Calculated properties

| compound | symmetry | case | method | remark | result |
|---|---|---|---|---|---|
| trigonal intermetallic Ag5Cu4 | P31m, no. 157 | substitutional Cd on the Ag site (next to 8 Ag and 4 Cu), 6.67% Cd | r2SCAN | doubtful | electronic density of states near the Fermi level (within about 0.4 eV) 0.311 states/eV per atom |
| monoclinic In5Te2SeS2 | C2/m, no. 12 | neutral Se on the Te site, 30-atom cell | optB88-vdW | - | electronic density of states near the Fermi level (within about 0.4 eV) 0.389 states/eV per atom |
| orthorhombic Ba3Os2RuRh3P6 | F222, no. 22 | - | HSEsol | - | electronic density of states near the Fermi level (within about 0.4 eV) 0.293 states/eV per atom; alloy formation enthalpy from the I-4m2 parent compounds BaRuRhP2 and BaOsRhP2 -1.889 meV atom⁻¹ |
| Ru3CoAl4 | P4/mmm | - | HSE06 | - | electronic density of states near the Fermi level (within about 0.4 eV) 0.482 states/eV per atom |
| tetragonal palladium platinum nickel germanide PdPtNi2Ge2 | P4mm, no. 99 | substitutional Ga on the Ge site (next to 4 Ni, 1 Pd and 4 Pt), 1 in 8 | r2SCAN | - | electronic density of states near the Fermi level (within about 0.4 eV) 0.209 states/eV per atom |
| orthorhombic vanadium ruthenium nickel silicide VRuNi2Si5 | Imm2, no. 44 | - | PBEsol | - | electronic density of states near the Fermi level (within about 0.4 eV) 0.324 states/eV per atom |
| Sn3BiTe4 | R-3m | - | PBEsol | - | electronic density of states near the Fermi level (within about 0.4 eV) 0.464 states/eV per atom |
| monoclinic Y6SiAs2Se3 | C2/m, no. 12 | neutral Se vacancy (site 2 of 2), 36-atom cell | HSE06 | - | electronic density of states near the Fermi level (within about 0.4 eV) 0.263 states/eV per atom |
| Bi2Te3-type In2Te3 | - | substitutional Si on the In site, 1 in 14 | rVV10 | - | electronic density of states near the Fermi level (within about 0.4 eV) 0.401 states/eV per atom |
| hexagonal cerium nickel boride CeNi4B | P6/mmm, no. 191 | neutral B vacancy, 36-atom cell | HSE06 | - | electronic density of states near the Fermi level (within about 0.4 eV) 0.505 states/eV per atom |
| Pd5Si | Cmcm | neutral Pd vacancy (next to 11 Pd and 1 Si), 36-atom cell | vdW-DF-cx | - | electronic density of states near the Fermi level (within about 0.4 eV) 0.732 states/eV per atom |
| hexagonal intermetallic Th5Pb3 | P63/mcm, no. 193 | substitutional Y on the Th site (8-fold site), 1 in 20 | BEEF-vdW | - | electronic density of states near the Fermi level (within about 0.4 eV) 1.075 states/eV per atom |